When a near-interface V_O at the 4H-SiC(112̄0)/SiO₂ interface (interface 2, depth 4.0 Å into a-SiO₂, 2 silicon neighbors) is calculated with HISS (remark: one site in one model; not converged with the cell's size; the same calculation in HSE06 missed its lab check), the effective correlation energy U (charge +1) is -0.71 eV. We ran DD-PBE0 on substitutional N at the O site in a-InGaZnO with In:Ga:Zn = 1:2:1 (O site originally coordinated by two Zn at 1.87 and 1.91 Å and one In at 1.99 Å) (remark: a learned potential made the glass; not checked against measurements, and a related check on crystals missed; a single hole may be bound too weakly; one site in one model; includes a lasting rearrangement of the glass) and found that its effective correlation energy U is 0.38 eV. When a Si dangling bond bonded to two O atoms and one Si atom near the interface between SiO₂ and Si(110) (at a depth of 1.4 Å in amorphous SiO₂ from interface 1) is calculated with TASK (remark: one site in one model; the same calculation in HSE06 missed its lab check), the effective correlation energy U (charge 0) is 1.20 eV. When oxygen vacancy near the a-Al₂O₃/a-SiO₂ interface (interface 2, depth 5.9 Å into a-SiO₂, 2 silicon neighbors) is calculated with r2SCAN (remark: one site in one model; not converged with the cell's size; the same calculation in HSE06 missed its lab check), the effective correlation energy U (charge +1) is -2.03 eV.